## trigonal La3Se2S (P-3m1), neutral Kr_i, supercell of 24 atoms
r²SCAN results
density of states within about 0.4 eV of the Fermi level: 0.527 states/eV per atom

## hexagonal Zr3PdNiCuAl3 (P-6)
rMS-RPBEl results
density of states within about 0.4 eV of the Fermi level: 0.622 states/eV per atom

## δ-AuSn (P6_3/mmc)
optB88-vdW results
density of states within about 0.4 eV of the Fermi level: 0.327 states/eV per atom

## rhombohedral Sc8CS4 (R-3m)
GGA-PBEsol results
density of states within about 0.4 eV of the Fermi level: 0.546 states/eV per atom
shear modulus (Hill average): 54.41 GPa
Young's modulus (Hill average): 135.5 GPa
elastic constant C11: 154.7 GPa
elastic constant C12: 54.62 GPa
elastic constant C13: 53.59 GPa